Simulation summary

Task: estimate the r2SCAN+rVV10 result for triclinic CaSn2F6 (P-1).
Answer: calculated Eg^dir (with SOC) 3.72 eV